DFT results

| Formula | Space group | System | Method | Density of states within about 0.4 eV of the Fermi level [states/eV per atom] |
|---|---|---|---|---|
| Y4AsTe3 | Cmmm | neutral interstitial N, 32-site supercell | r²SCAN | 0.374 |
| TaCu3Zn2 | P4/mmm | Hf substituting for Ta, 1 in 4 | HSE | 0.364 |
| cubic Laves phase NbCr2 | - | - | rev-vdW-DF2 | 1.158 |
| Ca3Au2Ga7 | C2/m | neutral interstitial H, 36-site supercell | HSE12s | 0.286 |
| Nb14MoRh | P4/mmm | W substituting for Nb (site 1 of 5), 1 in 28 | r²SCAN | 0.992 |
| L12 TiPt3 | Pm-3m | - | rMS-RPBEl | 0.640 |
| Sc3GaO | Pmmm | - | WC | 0.577 |
| CV2 | P-3m1 | C-site Br, 1 out of 9 | vdW-DF | 0.715 |